Relaxed structures from a DFT study of these cases:
- an O vacancy with 2 N in place of 2 O beside it near the interface of monoclinic HfO2(001) on amorphous SiO2
- an O vacancy near the interface of monoclinic HfO2(001) on amorphous SiO2

They can include metastable forms and reference structures, such as a clean host or a free molecule. Learned potentials proposed many of the starting structures, and made any amorphous part.

A periodic cell (Hf50N2O175Si39, charge +4), relaxed in r2SCAN:
266
Lattice="11.4649 0 0 0.1224 11.5557 0 0 0 26.6217" pbc="T T T"
O 0.532 4.067 0.046
O 10.504 1.829 0.108
O 2.92 8.616 0.069
O 7.969 8.832 0.088
O 3.464 11.318 0.078
O 1.199 6.726 0.21
O 6.206 4.134 0.317
O 2.829 2.295 0.492
O 9.663 5.31 0.499
O 0.635 9.31 0.482
O 7.488 0.261 0.614
Hf 5.724 11.398 0.611
O 5.508 7.012 0.729
Hf 3.599 6.771 0.931
Hf 10.04 9.01 0.936
Hf 0.816 2.238 1.187
Hf 7.817 4.488 1.24
Hf 4.756 3.164 1.319
Hf 9.166 0.773 1.379
Hf 0.167 5.581 1.543
Hf 2.449 10.092 1.508
Hf 6.87 7.996 1.637
O 1.236 0.312 1.771
O 8.363 2.685 1.836
O 3.694 4.895 1.778
O 5.901 9.738 1.886
O 10.685 7.359 2.005
O 5.524 1.468 2.353
O 10.186 10.696 2.415
O 0.964 3.783 2.528
O 7.801 6.18 2.459
O 3.341 8.369 2.568
O 10.871 1.755 2.741
O 8.661 8.679 2.716
O 1.728 6.276 2.816
O 3.893 10.973 2.783
O 6.371 4.034 2.86
O 3.571 2.834 3.204
O 10.353 5.11 3.211
O 8.18 0.549 3.286
O 1.289 9.732 3.257
O 5.925 7.577 3.478
Hf 0.277 0.001 3.614
Hf 2.697 4.617 3.643
Hf 7.216 2.296 3.662
Hf 9.552 6.974 3.671
Hf 4.897 9.358 3.709
Hf 4.048 1.06 3.986
Hf 10.916 3.364 4.109
Hf 6.384 5.706 4.141
Hf 1.836 7.939 4.086
Hf 8.741 10.303 4.065
O 2.006 0.791 4.42
O 8.915 3.039 4.539
O 4.388 5.373 4.511
O 6.726 10.02 4.478
O 11.291 7.562 4.571
O 5.933 1.319 5.058
O 1.363 3.646 5.091
O 8.272 5.938 5.117
O 10.616 10.55 5.061
O 3.716 8.247 5.169
O 11.21 1.479 5.347
O 2.133 6.102 5.418
O 9.011 8.4 5.375
O 4.442 10.726 5.359
O 6.676 3.801 5.477
O 3.675 2.094 5.904
O 10.563 4.437 5.932
O 1.445 9.014 5.911
O 8.361 11.323 5.943
O 6.018 6.656 6.045
Hf 1.673 1.76 6.224
Hf 8.569 4.08 6.338
Hf 4.008 6.39 6.331
Hf 10.933 8.671 6.282
Hf 6.369 10.978 6.255
Hf 9.984 0.432 6.684
Hf 5.39 2.75 6.707
Hf 0.843 5.098 6.708
Hf 7.763 7.371 6.738
Hf 3.186 9.668 6.707
O 2.224 11.466 7.056
O 9.054 2.256 7.174
O 4.499 4.575 7.181
O 11.424 6.919 7.246
O 6.814 9.163 7.158
O 6.336 1.075 7.71
O 1.738 3.416 7.696
O 10.979 10.309 7.671
O 8.635 5.716 7.765
O 4.087 7.991 7.81
O 0.197 1.321 7.956
O 9.415 8.234 8.041
O 4.881 10.56 7.956
O 2.531 5.967 8.059
O 7.137 3.642 8.185
O 11.176 4.749 8.544
O 2.082 9.318 8.531
O 8.924 0.099 8.574
O 4.358 2.434 8.573
O 6.691 7.059 8.701
Hf 1.193 11.125 8.827
Hf 8.043 1.887 8.929
Hf 3.463 4.273 8.928
Hf 5.743 8.852 8.936
Hf 10.32 6.571 8.975
Hf 0.284 2.967 9.245
Hf 4.91 0.609 9.252
Hf 9.442 9.822 9.345
Hf 2.608 7.574 9.422
Hf 7.159 5.295 9.451
O 2.881 0.269 9.653
O 7.445 9.572 9.816
O 9.761 2.478 9.875
O 5.195 4.883 9.952
O 0.6 7.168 9.987
O 11.314 10.192 10.239
O 2.151 3.23 10.261
O 6.742 0.879 10.383
O 9.028 5.555 10.363
O 4.474 7.829 10.495
O 0.627 1.125 10.557
O 5.169 10.272 10.598
O 2.942 5.659 10.652
O 9.774 8.076 10.787
O 7.508 3.341 10.983
O 4.539 1.655 11.103
O 11.418 4.103 11.065
O 2.168 8.939 11.138
Hf 2.563 1.452 11.245
O 9.02 10.977 11.203
Hf 9.47 3.894 11.446
Hf 10.608 0.189 11.6
O 6.774 6.219 11.552
Hf 7.081 10.491 11.647
Hf 4.799 5.915 11.693
Hf 0.19 8.264 11.654
Hf 6.257 2.143 11.989
Hf 1.644 4.675 12.023
Hf 3.89 9.388 11.954
Hf 8.403 7.109 12.483
O 7.551 8.868 12.527
O 2.577 11.352 12.482
N 10.004 2.076 12.595
O 1.533 6.867 12.56
O 5.197 3.88 12.664
O 2.641 2.931 12.794
O 0.125 10.322 12.773
O 9.295 4.968 13.122
O 10.509 7.109 13.149
O 4.068 7.654 13.052
O 5.335 10.674 13.112
O 7.423 0.711 13.159
O 3.337 5.353 13.329
N 9.837 1.142 13.37
Si 1.492 10.746 13.528
Si 4.027 3.205 13.64
O 0.43 4.76 13.562
O 4.847 1.685 13.676
Si 2.742 6.85 13.661
Si 10.588 5.608 13.949
O 2.132 9.302 13.915
Si 4.965 0.151 14.353
O 7.977 6.894 14.392
Si 8.5 0.651 14.463
O 1.151 0.044 14.879
O 9.315 10.832 14.932
O 3.758 11.258 15.09
O 3.732 3.457 15.164
O 2.168 7.214 15.152
O 11.41 8.992 15.34
Si 1.538 8.703 15.39
O 6.077 0.284 15.505
O 10.486 5.48 15.537
O 8.11 1.686 15.632
Si 8.007 7.326 15.95
Si 10.053 9.738 15.954
Si 2.443 11.241 16.02
O 8.971 8.608 16.128
O 6.541 7.734 16.437
Si 6.703 1.456 16.484
O 5.852 2.826 16.515
O 2.185 9.695 16.488
Si 4.452 3.672 16.607
O 4.591 5.265 16.768
O 8.588 6.23 17.002
Si 10.099 5.666 17.119
O 2.416 0.731 17.164
O 10.436 10.473 17.321
O 4.322 7.825 17.609
O 3.458 3.09 17.714
O 11.239 6.689 17.693
Si 5.867 8.345 17.774
O 6.207 9.924 17.811
O 6.905 0.84 17.936
O 2.341 6.07 17.927
Si 3.936 6.262 17.899
O 10.1 4.39 18.135
Si 2.84 1.748 18.357
Si 0.992 6.403 18.759
Si 6.966 10.989 18.789
Si 10.128 10.641 18.93
O 1.468 2.049 19.092
O 8.512 10.631 19.125
O 3.985 1.059 19.222
O 6.415 7.753 19.178
O 4.649 5.806 19.272
O 10.752 0.444 19.367
O 1.285 7.719 19.619
Si 10.633 4.318 19.708
O 0.557 5.161 19.695
O 10.775 9.427 19.773
Si 5.902 6.485 20.047
Si 0.279 1.522 20.06
O 6.043 11.129 20.108
O 7.133 5.472 20.22
O 10.844 2.833 20.285
Si 0.698 8.944 20.471
O 1.807 10.137 20.464
Si 4.769 0.627 20.575
O 9.601 4.991 20.739
O 5.607 1.866 21.162
O 1.021 0.922 21.378
Si 8.147 5.035 21.408
O 5.336 6.887 21.512
O 3.61 0.054 21.569
Si 2.151 11.213 21.645
O 7.619 3.579 21.958
O 5.109 4.256 21.965
O 0.46 8.502 22.014
Si 6.109 3.003 22.183
Si 4.956 5.745 22.591
O 8.171 6.17 22.586
O 1.747 10.525 23.072
O 3.475 5.856 23.163
Si 0.738 9.273 23.41
O 5.966 2.337 23.672
O 5.948 5.849 23.87
Si 7.366 6.584 23.939
O 10.794 9.76 24.01
O 7.133 8.153 24.224
O 10.151 0.67 24.32
O 11.167 2.985 24.414
O 1.748 4.52 24.379
O 3.51 1.39 24.547
O 8.293 10.412 24.498
Si 3.229 5.094 24.571
O 1.345 8.311 24.566
O 10.781 5.53 24.74
Si 4.821 2.359 24.792
Si 9.822 10.748 24.803
O 4.216 3.843 24.903
Si 0.335 4.329 25.045
Si 11.084 1.606 25.194
O 8.183 6.006 25.228
Si 7.296 9.387 25.259
O 1.131 1.104 25.69
Si 9.707 6.211 25.728
O 5.961 10.166 25.702
O 3.447 6.102 25.763
Si 2.772 1.085 25.951
O 10.162 7.716 26.005
Si 1.415 8.192 26.164
O 5.267 1.792 26.282
O 9.988 10.769 26.434

A periodic cell (Hf50N2O175Si39, charge +3, net moment 1 μB), relaxed in r2SCAN:
266
Lattice="11.4649 0 0 0.1224 11.5557 0 0 0 26.6217" pbc="T T T"
O 10.512 1.817 0.126
O 0.546 4.057 0.057
O 2.917 8.604 0.075
O 7.975 8.821 0.112
O 3.473 11.306 0.09
O 1.183 6.724 0.182
O 6.233 4.126 0.346
O 2.838 2.283 0.518
O 9.672 5.295 0.508
O 0.637 9.306 0.491
O 7.487 0.249 0.638
O 5.503 7.009 0.749
Hf 5.721 11.386 0.674
Hf 3.596 6.761 0.952
Hf 10.05 8.993 0.958
Hf 0.825 2.22 1.208
Hf 7.844 4.462 1.273
Hf 9.172 0.75 1.401
Hf 4.782 3.154 1.355
Hf 2.459 10.077 1.522
Hf 0.184 5.571 1.552
Hf 6.886 7.963 1.661
O 1.248 0.295 1.783
O 3.713 4.879 1.787
O 8.385 2.66 1.866
O 5.941 9.714 1.918
O 10.698 7.34 2.016
O 5.543 1.445 2.377
O 10.2 10.672 2.425
O 0.982 3.768 2.538
O 7.817 6.154 2.481
O 3.363 8.356 2.574
O 8.68 8.65 2.736
O 10.886 1.734 2.756
O 1.759 6.264 2.799
O 3.929 10.957 2.772
O 6.393 4.003 2.89
O 3.598 2.82 3.227
O 10.368 5.083 3.215
O 8.196 0.519 3.305
O 1.31 9.713 3.268
O 5.943 7.547 3.498
Hf 0.415 11.538 3.637
Hf 7.24 2.268 3.703
Hf 2.711 4.597 3.662
Hf 9.57 6.948 3.698
Hf 4.921 9.334 3.726
Hf 4.066 1.036 4.009
Hf 10.937 3.341 4.13
Hf 1.856 7.918 4.101
Hf 8.763 10.273 4.091
Hf 6.405 5.678 4.175
O 2.029 0.765 4.425
O 4.411 5.34 4.524
O 6.751 9.982 4.499
O 8.942 2.994 4.573
O 11.317 7.525 4.578
O 5.954 1.286 5.076
O 1.384 3.615 5.097
O 8.298 5.902 5.14
O 10.636 10.523 5.063
O 3.741 8.214 5.176
O 11.234 1.447 5.353
O 2.153 6.067 5.414
O 9.038 8.36 5.398
O 4.464 10.698 5.357
O 6.71 3.761 5.51
O 3.698 2.059 5.92
O 10.585 4.407 5.943
O 1.467 8.973 5.915
O 8.382 11.297 5.961
O 6.04 6.611 6.07
Hf 1.691 1.728 6.248
Hf 10.958 8.611 6.317
Hf 6.392 10.933 6.281
Hf 8.599 4.039 6.384
Hf 4.026 6.351 6.352
Hf 10.015 0.394 6.705
Hf 5.413 2.708 6.736
Hf 0.864 5.067 6.733
Hf 3.214 9.631 6.716
Hf 7.792 7.319 6.777
O 2.254 11.429 7.053
O 9.123 2.241 7.238
O 4.527 4.538 7.195
O 6.833 9.106 7.162
O 11.437 6.866 7.267
O 6.374 1.034 7.723
O 1.754 3.375 7.702
O 10.998 10.265 7.653
O 8.662 5.66 7.794
O 4.11 7.945 7.818
O 0.222 1.277 7.95
O 4.913 10.516 7.945
O 2.55 5.928 8.057
O 9.438 8.168 8.057
O 7.175 3.587 8.233
O 2.105 9.272 8.507
O 8.954 0.055 8.586
O 4.387 2.394 8.584
O 11.195 4.696 8.561
O 6.739 7.002 8.752
Hf 1.23 11.078 8.837
Hf 3.497 4.238 8.949
Hf 8.076 1.847 8.98
Hf 10.316 6.495 9.05
Hf 5.768 8.79 8.952
Hf 4.944 0.56 9.263
Hf 0.299 2.93 9.272
Hf 9.45 9.763 9.347
Hf 2.609 7.54 9.438
Hf 7.233 5.224 9.54
O 2.932 0.211 9.656
O 7.452 9.557 9.787
O 9.823 2.227 10.029
O 5.221 4.816 10.006
O 0.602 7.178 9.987
O 2.169 3.198 10.243
O 11.319 10.144 10.196
O 6.764 0.858 10.387
O 9.093 5.415 10.411
O 0.721 1.054 10.471
O 4.476 7.782 10.518
O 2.955 5.618 10.626
O 5.188 10.232 10.569
O 9.769 8.025 10.78
O 7.581 3.288 11.027
O 4.563 1.616 11.109
O 11.43 4.018 11.099
O 2.182 8.981 11.088
Hf 2.597 1.428 11.242
O 9.029 10.886 11.225
Hf 10.512 0.399 11.388
O 6.785 6.17 11.57
Hf 0.21 8.351 11.639
Hf 7.105 10.465 11.649
Hf 4.796 5.915 11.694
Hf 9.53 3.646 11.768
Hf 3.886 9.442 11.944
Hf 6.279 2.132 12.012
Hf 1.633 4.68 12.016
O 1.542 6.886 12.446
Hf 8.454 7.086 12.415
O 7.489 8.799 12.456
O 2.618 11.326 12.481
N 10.302 1.867 12.73
O 5.191 3.831 12.721
O 11.504 10.618 12.676
O 2.635 2.932 12.771
O 5.414 10.683 13.046
O 9.348 5.153 13.094
O 3.998 7.773 13.106
O 7.417 0.788 13.171
O 10.585 7.268 13.176
O 3.332 5.432 13.304
Si 1.403 10.855 13.477
N 9.393 2.35 13.573
Si 4.011 3.124 13.648
O 0.437 4.855 13.564
Si 2.678 6.91 13.622
O 4.768 1.606 13.707
O 1.79 9.297 13.808
Si 10.63 5.76 13.945
Si 4.961 0.062 14.338
Si 8.539 1.079 14.42
O 8.047 7.005 14.362
O 9.584 11.354 14.813
O 1.251 0.112 14.877
O 3.778 10.905 14.926
O 3.646 3.456 15.139
O 1.971 7.246 15.074
Si 1.31 8.731 15.32
O 11.204 9.126 15.373
O 10.498 5.632 15.532
O 5.944 0.236 15.581
O 7.903 1.793 15.715
O 8.62 9.174 15.743
Si 8.012 7.667 15.823
Si 9.927 10.082 15.838
Si 2.539 11.129 15.94
O 6.514 7.794 16.384
O 2.07 9.646 16.422
Si 6.555 1.41 16.546
O 5.637 2.731 16.641
Si 4.292 3.637 16.615
O 4.54 5.215 16.769
O 2.856 0.59 17.047
O 8.815 6.852 16.981
Si 10.165 5.987 17.084
O 10.22 10.613 17.326
O 11.405 6.891 17.629
O 4.323 7.782 17.62
O 3.201 3.109 17.67
Si 5.853 8.326 17.757
Si 3.963 6.223 17.916
O 6.097 9.913 17.854
O 6.834 0.803 17.995
O 2.379 6.053 17.993
O 10.012 4.732 18.118
Si 2.802 1.664 18.268
O 1.298 1.629 18.776
Si 1.055 6.527 18.766
Si 6.851 10.961 18.84
Si 9.975 10.637 18.95
O 6.445 7.711 19.14
O 8.373 10.538 19.217
O 3.923 1.258 19.321
O 4.707 5.751 19.267
O 10.495 0.444 19.52
Si 10.613 4.463 19.638
O 1.378 7.83 19.635
O 0.513 5.33 19.699
O 10.745 9.414 19.688
Si 0.176 1.505 19.936
O 10.91 2.928 19.989
Si 5.941 6.463 20.038
O 5.891 11.126 20.131
O 7.178 5.463 20.243
Si 0.672 9.025 20.441
O 1.712 10.276 20.447
Si 4.7 0.693 20.622
O 9.63 4.96 20.808
O 5.634 1.848 21.235
O 0.965 1.077 21.304
Si 8.169 5.032 21.451
O 5.355 6.874 21.497
O 3.518 0.15 21.608
Si 2.05 11.345 21.634
O 7.636 3.584 22.012
O 5.127 4.252 21.99
O 0.435 8.58 21.988
Si 6.128 3.004 22.233
Si 4.969 5.749 22.594
O 8.184 6.184 22.611
O 1.619 10.65 23.054
O 3.488 5.855 23.168
Si 0.69 9.335 23.398
O 5.991 2.353 23.728
O 5.952 5.869 23.877
Si 7.373 6.598 23.962
O 10.724 9.744 24.007
O 7.139 8.166 24.249
O 10.154 0.665 24.342
O 11.188 2.97 24.428
O 1.754 4.53 24.386
O 8.256 10.443 24.539
O 3.524 1.395 24.574
Si 3.237 5.099 24.582
O 1.343 8.394 24.554
O 10.778 5.511 24.748
Si 4.832 2.365 24.834
Si 9.794 10.752 24.826
O 4.222 3.849 24.925
Si 0.345 4.322 25.058
Si 11.095 1.595 25.215
O 8.185 6.008 25.245
Si 7.283 9.392 25.299
O 1.143 1.092 25.706
Si 9.712 6.201 25.742
O 3.45 6.113 25.77
O 5.943 10.15 25.754
Si 2.784 1.079 25.974
O 10.167 7.707 26.014
Si 1.412 8.2 26.154
O 5.272 1.791 26.32
O 9.984 10.758 26.452

A periodic cell (Hf50N2O175Si39, charge +3, net moment 1 μB), relaxed in r2SCAN:
266
Lattice="11.4649 0 0 0.1224 11.5557 0 0 0 26.6217" pbc="T T T"
O 10.51 1.82 0.129
O 0.541 4.059 0.061
O 2.911 8.608 0.075
O 7.97 8.823 0.119
O 3.469 11.308 0.094
O 1.182 6.723 0.189
O 6.224 4.131 0.348
O 2.831 2.285 0.518
O 9.665 5.299 0.513
O 0.631 9.303 0.49
O 7.485 0.254 0.638
Hf 5.718 11.39 0.672
O 5.499 7.012 0.754
Hf 3.591 6.764 0.95
Hf 10.044 8.995 0.962
Hf 0.821 2.221 1.212
Hf 7.834 4.467 1.277
Hf 9.168 0.754 1.405
Hf 4.772 3.159 1.359
Hf 2.449 10.079 1.524
Hf 0.174 5.573 1.556
Hf 6.876 7.97 1.669
O 1.239 0.296 1.788
O 3.697 4.883 1.786
O 8.377 2.665 1.87
O 5.927 9.72 1.92
O 10.689 7.343 2.023
O 5.532 1.447 2.381
O 10.19 10.673 2.431
O 0.969 3.769 2.542
O 7.805 6.157 2.487
O 3.349 8.357 2.576
O 8.67 8.653 2.745
O 10.876 1.732 2.76
O 1.741 6.265 2.808
O 3.912 10.958 2.78
O 6.38 4.006 2.89
O 3.584 2.823 3.228
O 10.351 5.083 3.214
O 8.183 0.52 3.305
O 1.295 9.713 3.27
O 5.931 7.552 3.503
Hf 0.401 11.537 3.643
Hf 7.226 2.269 3.702
Hf 2.696 4.601 3.665
Hf 9.558 6.949 3.705
Hf 4.905 9.337 3.731
Hf 4.051 1.04 4.012
Hf 10.921 3.342 4.132
Hf 1.839 7.921 4.106
Hf 8.75 10.278 4.098
Hf 6.392 5.681 4.178
O 2.014 0.764 4.431
O 4.396 5.347 4.522
O 6.737 9.987 4.503
O 8.927 2.984 4.585
O 11.3 7.527 4.59
O 5.939 1.29 5.078
O 1.366 3.618 5.1
O 8.283 5.906 5.148
O 10.622 10.525 5.077
O 3.721 8.22 5.179
O 11.219 1.448 5.362
O 2.136 6.069 5.415
O 9.023 8.364 5.409
O 4.448 10.702 5.363
O 6.695 3.765 5.5
O 3.681 2.062 5.92
O 10.563 4.422 5.929
O 1.447 8.979 5.922
O 8.367 11.31 5.962
O 6.024 6.616 6.074
Hf 1.676 1.726 6.253
Hf 10.939 8.618 6.33
Hf 6.377 10.937 6.284
Hf 8.582 4.04 6.385
Hf 4.008 6.356 6.351
Hf 9.997 0.399 6.72
Hf 5.401 2.714 6.734
Hf 0.84 5.069 6.729
Hf 3.191 9.64 6.724
Hf 7.775 7.324 6.787
O 2.234 11.435 7.068
O 4.502 4.539 7.188
O 6.818 9.111 7.167
O 9.129 2.255 7.268
O 11.422 6.87 7.277
O 6.358 1.04 7.724
O 1.733 3.379 7.706
O 10.98 10.269 7.68
O 8.642 5.662 7.807
O 4.087 7.951 7.818
O 4.895 10.517 7.947
O 0.205 1.28 7.961
O 2.529 5.93 8.055
O 9.422 8.176 8.076
O 7.15 3.589 8.198
O 11.145 4.68 8.528
O 2.079 9.277 8.518
O 8.919 0.057 8.588
O 4.364 2.393 8.578
O 6.715 7.002 8.753
Hf 3.474 4.237 8.942
Hf 1.198 11.086 8.86
Hf 8.05 1.85 8.987
Hf 10.294 6.494 9.049
Hf 5.751 8.79 8.954
Hf 4.919 0.559 9.259
Hf 0.288 2.935 9.271
Hf 2.593 7.54 9.431
Hf 9.433 9.781 9.379
Hf 7.206 5.211 9.532
O 2.908 0.204 9.666
O 7.438 9.541 9.802
O 5.196 4.827 9.979
O 0.584 7.171 9.987
O 9.813 2.192 10.088
O 2.149 3.188 10.246
O 11.285 10.199 10.256
O 6.743 0.832 10.37
O 9.065 5.43 10.438
O 0.688 1.05 10.491
O 4.451 7.781 10.508
O 2.932 5.615 10.621
O 5.165 10.223 10.573
O 9.763 8.021 10.786
O 7.531 3.295 10.919
O 11.417 4.12 11.03
O 4.547 1.615 11.096
O 2.14 8.97 11.095
Hf 2.571 1.417 11.252
O 9.005 10.897 11.251
Hf 10.504 0.408 11.496
O 6.763 6.149 11.574
Hf 0.191 8.303 11.639
Hf 9.526 3.645 11.693
Hf 4.776 5.905 11.686
Hf 7.076 10.43 11.667
Hf 3.857 9.422 11.943
Hf 6.28 2.114 11.966
Hf 1.619 4.66 12.007
Hf 8.435 7.036 12.437
O 1.524 6.871 12.466
O 7.522 8.768 12.475
O 2.608 11.333 12.503
O 5.198 3.814 12.682
N 10.681 2.114 12.771
O 2.637 2.92 12.769
O 11.489 10.649 12.761
O 7.274 0.633 13.122
N 9.379 1.896 13.065
O 3.999 7.737 13.081
O 5.344 10.593 13.071
O 9.329 4.983 13.167
O 10.537 7.147 13.153
O 3.333 5.405 13.288
Si 1.416 10.864 13.522
Si 4.028 3.107 13.62
O 0.463 4.814 13.58
Si 2.685 6.878 13.617
O 4.768 1.582 13.67
O 1.84 9.307 13.822
Si 10.618 5.657 13.961
Si 8.536 0.886 14.221
Si 4.958 0.047 14.325
O 8.03 6.915 14.377
O 9.544 11.182 14.728
O 1.241 0.1 14.932
O 3.779 10.963 14.995
O 3.722 3.463 15.117
O 2.017 7.227 15.077
Si 1.358 8.707 15.32
O 11.239 9.042 15.337
O 5.984 0.235 15.534
O 7.997 1.743 15.486
O 10.509 5.545 15.551
O 8.671 9.04 15.796
Si 9.953 9.977 15.808
Si 8.018 7.554 15.853
Si 2.529 11.127 15.997
Si 6.677 1.422 16.417
O 6.527 7.732 16.409
O 2.082 9.622 16.442
O 5.796 2.774 16.528
Si 4.421 3.648 16.566
O 4.61 5.233 16.746
O 8.797 6.706 17.002
Si 10.174 5.883 17.108
O 2.779 0.557 17.152
O 10.288 10.58 17.258
O 3.363 3.089 17.631
O 11.404 6.805 17.649
O 4.343 7.793 17.632
Si 5.881 8.329 17.763
O 6.179 9.912 17.807
O 6.969 0.812 17.867
Si 4 6.22 17.9
O 2.414 6.026 17.978
O 10.04 4.632 18.148
Si 2.861 1.711 18.292
O 1.375 1.854 18.835
Si 1.08 6.456 18.767
Si 6.945 10.992 18.755
Si 10.065 10.634 18.887
O 6.457 7.736 19.163
O 8.462 10.574 19.159
O 3.974 1.281 19.341
O 4.745 5.745 19.251
O 10.642 0.431 19.412
O 1.383 7.758 19.648
O 10.804 9.407 19.646
Si 10.637 4.41 19.68
O 0.564 5.24 19.695
Si 0.247 1.519 19.945
Si 5.961 6.468 20.04
O 5.987 11.174 20.045
O 10.88 2.881 20.108
O 7.205 5.477 20.251
Si 0.708 8.987 20.427
O 1.783 10.209 20.431
Si 4.772 0.681 20.608
O 9.659 4.983 20.821
O 1.042 1.017 21.281
O 5.689 1.825 21.266
Si 8.194 5.048 21.461
O 5.356 6.864 21.495
O 3.6 0.08 21.577
Si 2.127 11.285 21.611
O 7.658 3.601 22.027
O 5.138 4.237 21.981
O 0.436 8.574 21.978
Si 6.155 3.006 22.248
Si 4.974 5.733 22.587
O 8.198 6.201 22.621
O 1.683 10.608 23.036
O 3.493 5.841 23.16
Si 0.714 9.324 23.389
O 6.006 2.371 23.749
O 5.959 5.852 23.869
Si 7.37 6.597 23.966
O 10.76 9.767 24.003
O 10.144 0.673 24.347
O 7.121 8.161 24.259
O 11.189 2.974 24.43
O 1.75 4.543 24.39
O 8.273 10.421 24.533
O 3.529 1.397 24.576
Si 3.236 5.104 24.582
O 1.343 8.375 24.552
Si 4.834 2.371 24.842
O 10.77 5.513 24.753
Si 9.806 10.75 24.826
O 4.214 3.851 24.935
Si 0.341 4.326 25.063
Si 11.092 1.599 25.218
O 8.178 6.009 25.253
Si 7.285 9.391 25.302
O 1.14 1.09 25.704
Si 9.706 6.203 25.747
O 5.95 10.162 25.75
O 3.452 6.126 25.762
Si 2.782 1.08 25.974
O 10.161 7.71 26.016
Si 1.408 8.197 26.154
O 5.268 1.796 26.328
O 9.985 10.758 26.453
